Calculated properties

| Formula | Symmetry | Theory | Volume [Å³/atom] |
|---|---|---|---|
| Sc3GaAl3P7 | R3m | HSE06 hybrid DFT | 22.7 |